Simulation summary

[DFT (LDA)] Li₃Pb [Fm3̄m, cubic], at 3 GPa: DOS near EF (about ±0.2 eV) = 0.282 states/eV per atom, average band velocity magnitude at EF = 9.066 10⁵ m/s